Calculated properties

Compound, Symmetry, Method, Result
Pt₅SiTi, "P4/mmm, tetragonal", r2SCAN, mean Bader basin volume V_Bader of Ti 8.8 Å³; mean Bader basin volume V_Bader of Pt 18.0 Å³; mean Bader basin volume V_Bader of Si 7.8 Å³
Ag₃AsSe₄, "Pmn2₁, orthorhombic", r2SCAN+rVV10, mean Bader basin volume V_Bader of Ag 21.5 Å³; mean Bader basin volume V_Bader of As 18.0 Å³; mean Bader basin volume V_Bader of Se 28.5 Å³
CaYPd2P2, P-3m1, r2SCAN, mean Bader basin volume V_Bader of Ca 13.4 Å³; mean Bader basin volume V_Bader of Y 14.7 Å³; mean Bader basin volume V_Bader of Pd 21.4 Å³; mean Bader basin volume V_Bader of P 22.4 Å³
ordered Sr₁.₅Ca₀.₅Zn, "P4mm, tetragonal", r2SCAN, mean Bader basin volume V_Bader of Sr 29.1 Å³; mean Bader basin volume V_Bader of Ca 25.1 Å³; mean Bader basin volume V_Bader of Zn 50.0 Å³